First-principles data

Q: What does r²SCAN give for Li5N3Si (Imm2)?
A: The crystal density is 2.30 g/cc, the E_hull (compound itself excluded from the hull) is 35 meV atom⁻¹ and the cohesive energy is 3.85 eV/atom.
In experiments on Li5N3Si (cubic, Ia-3), the density is 2.23 g/cm³.

Q: What does r²SCAN give for As2La2O3Zr2 (I4/mmm)?
A: The crystal density is 6.24 g/cc, the E_hull (compound itself excluded from the hull) is 115 meV atom⁻¹, the cohesive energy is 6.34 eV/atom and the DOS at the Fermi level is 0.27 per eV per atom.

Q: What does r²SCAN give for Ti3SnH2 (P42/mmc)?
A: The crystal density is 5.79 g/cc, the E_hull (compound itself excluded from the hull) is 5 meV atom⁻¹, the cohesive energy is 4.14 eV/atom and the DOS at the Fermi level is 0.66 per eV per atom.

Task: estimate the GGA-PBE result for CsNi2Te2 (I4/mmm).
Answer: crystal density 6.14 g/cc, cohesive energy 3.40 eV/atom and DOS at the Fermi level 1.25 per eV per atom